Computed values

PBE run on cubic MgPb3Se4 in No. 221 finished: density of states within about 0.4 eV of the Fermi level = 0.032 states/eV per atom
r2SCAN run on fcc Ir in Fm-3m finished: density of states within about 0.4 eV of the Fermi level = 0.920 states/eV per atom